Simulation summary

Formula & Symmetry & Method & Remark & Result & experiment \\
\hline
Tl$_3$NpF$_8$ & I4/mmm & r²SCAN & the magnetic order is undecided & net magnetization 0.2 μB per atom & - \\
Co$_3$B (tricobalt boride) & I$\bar{4}$ & r²SCAN & - & net magnetization 1.1 μB per atom & Co3B (Fe3C type, Pnma): saturation moment per atom 0.84 μB (bulk magnetic measurements) \\
Hg$_3$C$_2$H$_2$ & I2$_1$3 & HSE06+D3 & - & net magnetization 0.0 μB per atom & - \\
RbMgFeF$_6$ & Ima2 & r2SCAN+U & - & ΔE$_f$ -3.2 eV/atom & - \\